Calculated properties

Task: estimate the MS1 result for Ca₄Te₃O in Pm-3m.
Answer: V/N 29.6 Å³/atom

Q: What does MN15-L give for B₂NP in P3m1 (biaxial ε∥ = +1.5%, (11-20) plane)?
A: The calculated minimum direct band gap is 0.909 eV.

Q: What does PBEsol give for Pd3Cu5 in Cmmm (+2.4% uniaxial strain along [001])?
A: The V/N is 12.7 Å³/atom.

Task: estimate the RS-DDH result for Ga₄Te₃Se in Pm.
Answer: calculated minimum direct band gap 1.223 eV

Task: estimate the MACE-MPA-0 (machine-learned potential) result for NiSn4 in I4/mmm (-1.2% biaxial strain in the (001) plane) (remark: without LO-TO splitting).
Answer: highest optical phonon frequency at Γ 174 cm-1

Q: What does PBEsol+D3(BJ) give for Ba₂Mg₂Te₃Se in Pm?
A: The V/N is 29.8 Å³/atom.

Task: estimate the HISS+SOC result for Sb₃GaP₄ in P3m1.
Answer: calculated minimum direct band gap 1.282 eV and orientationally averaged effective hole mass (harmonic average) 0.317 m_0

Q: What does rVV10 give for Zr₄Te₃Se₅ in Cm?
A: The calculated energy gap is 0.00 eV.